r²SCAN on HSE06 geometries predicts that the point defect C(La) in hexagonal La₂O₃ (charge +3, spin 1, about C1 symmetry, nucleus: La with 7 O at 2.29 to 2.71 Å, 6.38 Å from the atom with the most spin) (remark: a lower, rearranged state exists; not fully relaxed; the isotropic part lacks core polarization) has a ¹³⁹La Fermi contact hyperfine coupling of 8.76 MHz and a b(¹³⁹La) (A∥ = a_iso + 2b) of 19.0 MHz.